We ran RPBE on C substituting for N at the Σ5 (210)[001] symmetric tilt grain boundary in rock-salt TiN (1 solute atom per 0.80 nm²) (remark: not checked against measurements) and found that its solute binding energy at the most stable site relative to a substitutional site in bulk TiN, negative if bound is -0.05 eV.